Formula & Space group & System & Functional & Atomic spin population (Voronoi partitioning) [electrons] \\
\hline
diamond cubic elemental silicon & #227 & Ru interstitial, charge -1, spin 1/2, about D2d symmetry, nucleus: Si with 4 Si at 2.35 to 2.36 Å, 4.51 Å from the atom with the most spin, mean of 8 alike & PBEsol on HSE06 geometries & 0.010 \\